Computed values

epsilon-Cu3Sn [Pmmn], +1.2% shear strain between [100] and [010] | SevenNet-0 (machine-learned potential) | E(ε) − E(0) 0.164 meV/atom | shear stress τ 0.301 GPa
S2As2O9 [P21/c], at 0.5 GPa | LMBJ (remark: doubtful) | average electron effective mass 1.79 mₑ
MgHf2O5 [Cmcm] | DFT-PBEsol | onset of the high-absorption region (α ≥ 10/μm) 5.475 eV | R at 589 nm 11.67 % | optical constant n at 589 nm 2.038 | imaginary refractive index (589 nm) 0.000 | optical constant n at 193 nm 2.722 | imaginary refractive index (193 nm) 0.992
SrO2 [C2/c], +2.25% shear strain between [010] and [001] | DFT-r2SCAN (remark: doubtful: the differences between the cells may be largely numerical noise or rounding) | average electron effective mass 1.05 mₑ